Simulation summary

compound, case, method, remark, result
gas-phase reaction HiPr-amd → CH3CH(CH3)NC(CH3)NC(CH3)CH3 + H2, "HiPr-amd: N,N'-diisopropylacetamidine", ωB97M-V//PBE0-D3(BJ) in PySCF, not checked against measurements, enthalpy change for the reaction at 298 K 104.8 kJ/mol
gas-phase reaction SiCl3OCH(CH3)2 → SiCl3OC(CH3)2 + H, -, ωB97M-V//PBE0-D3(BJ), not checked against measurements, enthalpy change for the reaction at 298 K 400.5 kJ/mol
the gas-phase reaction Al(C2H5)2Cl → Al(C2H5)Cl + C2H5, -, ωB97M(2)//PBE0-D3(BJ), not checked against measurements, enthalpy change for the reaction at 298 K 326.6 kJ/mol
the gas-phase reaction Al(N(CH3)2)2Cl → Al(N(CH3)2)2 + Cl, -, r2SCAN-D4//PBE0-D3(BJ), not checked against measurements, enthalpy change for the reaction at 298 K 498.0 kJ/mol
gas-phase reaction WCl5 + SiH(OSiH3)3 → W(Si(OSiH3)3)Cl4 + HCl, second reactant: a molecular model of a hydride; surface modeled: silica, PBE0-D3(BJ)//ωB97X-D3(BJ), "not checked against measurements; the new group bends back onto the metal, which a surface may not allow; strong spin-orbit coupling is left out", molar reaction enthalpy ΔrH at T = 298 K 57.6 kJ/mol
gas-phase reaction Pb(NEt2)4 → Pb(NHEt)(NEt2)3 + C2H4, -, ωB97M-V//PBE0-D3(BJ), not checked against measurements, ΔH(298 K) of reaction 78.3 kJ/mol; reaction free energy at 298 K and 1 bar 25 kJ/mol; reaction free energy at 500 K and 1 bar -11 kJ/mol; reaction free energy at 700 K and 1 bar -46 kJ/mol
exchange reaction IrF₆(g) + SiH₂Cl₂(g) → IrClF₅(g) + SiH₂ClF(g), -, r2SCAN-D4//ωB97X-D3(BJ), not checked against measurements; strong spin-orbit coupling is left out, molar reaction enthalpy ΔrH at T = 298 K -78.0 kJ/mol
gas-phase reaction SiF2I2 → SiF2 + I2, -, r2SCAN-D4//PBE0-D3(BJ), not checked against measurements, enthalpy change for the reaction at 298 K 300.2 kJ/mol
gas-phase oxidative addition CoCp(CO) + H2 → CoH2Cp(CO), -, PW6B95-D3(BJ)//ωB97X-D3(BJ), the same calculation in ωB97M-V missed its lab check on transition metals' reaction enthalpies, molar reaction enthalpy ΔrH at T = 298 K -4.8 kJ/mol
gas-phase reaction Al(CH3CH(CH2)CH3)2(CH3O) → Al(CH3CH(CH2)CH3)(CH3O)(CH3) + CH3CHCH2, -, PBE0-D3(BJ), the same calculation in ωB97M-V missed its lab check, "enthalpy change for the reaction at 298 K 87.5 kJ/mol; ΔS_reaction (T = 298 K, P = 1 bar) 191 J/(mol K)"
the gas-phase reaction GeCl4 + HF → GeFCl3 + HCl, -, r2SCAN-D4//PBE0-D3(BJ), -, ΔH(298 K) of reaction 0.9 kJ/mol
the gas-phase addition MoO2(acac)2 + SiH4 → MoH(O)(SiH3O)(acac)2, acac: acetylacetonate, ωB97M-V//ωB97X-D3(BJ), not checked against measurements, "molar reaction enthalpy ΔrH at T = 298 K -22.9 kJ/mol; reaction Gibbs free energy (T = 100 °C, p = 1 bar) 33.7 kJ/mol; reaction Gibbs free energy (T = 200 °C, p = 1 bar) 49.3 kJ/mol; reaction Gibbs free energy (T = 300 °C, p = 1 bar) 64.9 kJ/mol; reaction Gibbs free energy (T = 400 °C, p = 1 bar) 80.4 kJ/mol"
gas-phase proton-transfer reaction Zn(C₂H₅)₂ + CH₃OH → Zn(C₂H₅)(CH₃O) + C₂H₆, -, CCSD(T)//ωB97X-D3(BJ), -, molar reaction enthalpy ΔrH at T = 298 K -68.9 kJ/mol
the gas-phase ligand exchange MoO2Cl2 + BH3 → MoH(O)2Cl + BH2Cl, -, PBE0-D3(BJ)//ωB97X-D3(BJ), not checked against measurements, molar reaction enthalpy ΔrH at T = 298 K 28.2 kJ/mol
formation of GeH₃SiH₃ from SiH₄ and GeH₂ via gas-phase insertion, -, ωB97M-V//ωB97X-D3(BJ), -, "molar reaction enthalpy ΔrH at T = 298 K -165.7 kJ/mol; reaction Gibbs free energy (T = 100 °C, p = 1 bar) -115.6 kJ/mol; reaction Gibbs free energy (T = 200 °C, p = 1 bar) -102.3 kJ/mol; reaction Gibbs free energy (T = 300 °C, p = 1 bar) -89.2 kJ/mol; reaction Gibbs free energy (T = 400 °C, p = 1 bar) -76.2 kJ/mol"
gas-phase reaction ZnHI → Zn + HI, -, r2SCAN-D4//PBE0-D3(BJ), not checked against measurements, ΔH(298 K) of reaction 149.3 kJ/mol
the gas-phase reaction MoHF4 → MoF3 + HF, -, ωB97M(2)//PBE0-D3(BJ), not checked against measurements, ΔH(298 K) of reaction 58.6 kJ/mol
the gas-phase abstraction TaCl5 + CH3 → TaCl4 + CH3Cl, -, CCSD(T)//ωB97X-D3(BJ), the same calculation in ωB97M-V missed its lab check on transition metals' reaction enthalpies; strong spin-orbit coupling is left out, molar reaction enthalpy ΔrH at T = 298 K 6.3 kJ/mol
gas-phase reaction CH3CHCH2 → CH2CH + CH3, -, r2SCAN+rVV10//PBE0-D3(BJ), not checked against measurements, enthalpy change for the reaction at 298 K 391.6 kJ/mol
gas-phase oxidative addition Ru(CH3)Cp(CO) + SiH4 → RuH(SiH3)(CH3)Cp(CO), -, ωB97M-V//ωB97X-D3(BJ), this method missed its lab check on transition metals' reaction enthalpies; the bond is only partly broken in the product, "molar reaction enthalpy ΔrH at T = 298 K -146.5 kJ/mol; reaction Gibbs free energy (T = 100 °C, p = 1 bar) -85.9 kJ/mol; reaction Gibbs free energy (T = 200 °C, p = 1 bar) -69.7 kJ/mol; reaction Gibbs free energy (T = 300 °C, p = 1 bar) -53.7 kJ/mol; reaction Gibbs free energy (T = 400 °C, p = 1 bar) -37.9 kJ/mol"
gas-phase reaction InMe2(OtBu) → InMe2(OH) + Me2C=CH2, -, CCSD(T)//PBE0-D3(BJ), not checked against measurements, ΔH(298 K) of reaction 59.5 kJ/mol
gas-phase reaction HCOOH → HCO + OH, -, PBE0-D3(BJ), not checked against measurements, "enthalpy change for the reaction at 298 K 454.8 kJ/mol; ΔS_reaction (T = 298 K, P = 1 bar) 160 J/(mol K)"
gas-phase reaction IrF6 → IrF5 + F, -, r2SCAN+rVV10//PBE0-D3(BJ), not checked against measurements, enthalpy change for the reaction at 298 K 366.5 kJ/mol
gas-phase proton-transfer reaction NbF₅ + CH₃OH → Nb(CH₃O)F₄ + HF, -, PBE0-D3(BJ)//ωB97X-D3(BJ), the same calculation in ωB97M-V missed its lab check on transition metals' reaction enthalpies, molar reaction enthalpy ΔrH at T = 298 K 2.0 kJ/mol